DFT results

| Crystal | Space group | System | Functional | Remark | Strain-induced change in total energy [meV/atom] | Average in-plane normal stress (+ tensile, − compressive) [GPa] |
|---|---|---|---|---|---|---|
| Mn3AlB4 | Pmmm | +2% biaxial strain in the (001) plane | r2SCAN+rVV10 | doubtful | 6.804 | 6.108 |